DFT results

W–Ti–Si glass (70 at.% W, 11 at.% Ti and 19 at.% Si); r²SCAN (remark: a learned potential made the glass; some cells are partly ordered); harmonic heat capacity (100 K) 0.109 J/(g K); harmonic heat capacity (150 K) 0.137 J/(g K); harmonic heat capacity (200 K) 0.152 J/(g K); harmonic heat capacity (250 K) 0.160 J/(g K); harmonic heat capacity (300 K) 0.165 J/(g K); harmonic heat capacity (400 K) 0.171 J/(g K)
amorphous Si65B35 oxide; r2SCAN+rVV10 (remark: a learned potential made the glass); harmonic heat capacity (100 K) 0.286 J/(g K); harmonic heat capacity (150 K) 0.434 J/(g K); harmonic heat capacity (200 K) 0.563 J/(g K); harmonic heat capacity (250 K) 0.674 J/(g K); harmonic heat capacity (300 K) 0.771 J/(g K); harmonic heat capacity (400 K) 0.924 J/(g K)
aluminum scandium oxide glass (Sc/(Al+Sc) = 0.31); r2SCAN+rVV10 (remark: a learned potential made the glass); density 3.363 g/cm³; Young's modulus 154.008 GPa; mean coordination of the cations 5.004; mean bond length 1.917 Å; formation energy -3.408 eV/atom
InSiMgO$_{x}$ glass (In:Si:Mg = 85:8:7); r2SCAN+rVV10 (remark: a learned potential made the glass; this method failed its lab check; its conductivities tend to be low); Allen-Feldman thermal conductivity (100 K) 0.420 W/(m K); Allen-Feldman thermal conductivity (150 K) 0.550 W/(m K); Allen-Feldman thermal conductivity (200 K) 0.639 W/(m K); Allen-Feldman thermal conductivity (250 K) 0.700 W/(m K); Allen-Feldman thermal conductivity (400 K) 0.791 W/(m K); Allen-Feldman thermal conductivity (500 K) 0.818 W/(m K)